Calculated properties

* ordered Sn0.125Ge0.875P2 (P2/m), (100)-oriented surface, alt. termination: r²SCAN surface formation energy 0.05 J/m2
* AsCsTe (I-4), (120)-oriented surface: r2SCAN+rVV10 surface formation energy 0.16 J/m2
* BiKO6OsSc (R3), (01-12)-oriented surface: r²SCAN (remark: may be polar) surface formation energy 1.02 J/m2
* AsHgNa (Fddd), (010)-oriented surface: r2SCAN+rVV10 (remark: may be polar) surface formation energy 0.91 J/m2
* D022 Pd3V, (116)-oriented surface: r²SCAN surface formation energy 1.90 J/m2
* KTlBr4 (Pnna), (001) surface: r2SCAN+rVV10 surface formation energy 0.14 J/m2
* HfFeP (Pnma), (210) surface, no spin: PBEsol surface formation energy 2.36 J/m2
* spinel zinc aluminum selenide, (111)-oriented surface: r²SCAN (remark: may be polar) surface formation energy 0.93 J/m2